Computed values

Formula	Symmetry	Case	Theory	Remark	Result
Ag2BiSbSe4	I-4m2	-	r2SCAN+rVV10	-	calculated band gap 0.0 eV
Na3CrF6	P21/c	ion: F, by: vacancy, directions: 1	r2SCAN+U (on a learned potential's structures, which DFT didn't relax again where its forces were small, with any size correction from that potential's own relaxations)	here with no correction for the supercell's size	migration barrier for F by vacancies along the easiest path 0.40 eV
Yb3AlO	Pm-3m	-	r2SCAN meta-GGA	-	shear modulus 52 GPa; Young's modulus 124 GPa
Li5In4	P-3m1	(0001) facet	RPBE	-	adsorption energy of H by RPBE 0.24 eV; adsorption energy of OH by RPBE -1.49 eV; adsorption energy of H less that of OH by RPBE 1.73 eV